Calculated properties

crystal & space group & case & theory & remark & defect formation energy [eV] \\
\hline
beta-germanium nitride & - & Hᵢ⁰ defect, N-rich limit, 28-atom supercell & DFT-LDA & doubtful: it includes the strain energy of another functional's geometry & 1.1 \\
InGa3O6 & Cm & neutral O vacancy (site 2 of 6), 30-atom cell, from the pure elements & GGA-PBE & - & 4.0 \\